DFT results

Ge₂In₄Sr₃(010) (#12), t_film = 9.2 Å / PET-OMAD-S (machine-learned potential) / surface energy 0.70 J m-2